Simulation summary

formula  symmetry  functional  E_form [eV atom⁻¹]
tetragonal MgCd2ZnTe4  I-4  r²SCANh  -0.73
orthorhombic FeGe  Pnma  DFT-r2SCAN  0.06
triclinic Ga8GeSi7O28  P1  DFT-r2SCAN  -2.48
tetragonal MgTi3N4  I4/mmm  DFT-r2SCAN  -1.77